Calculated properties

According to DFT (r2SCAN), a symmetric Σ5 [001] tilt grain boundary on the (310) plane of CsCl-type RuAl containing S in place of Al (1.18 solutes per nm² of boundary) has a shortest S-Ru distance of 2.30 Å, a shortest S-Al distance of 2.56 Å, a Bader charge of the S solute of -0.89 e and an expansion normal to the boundary, relative to the clean one of 0.02 Å.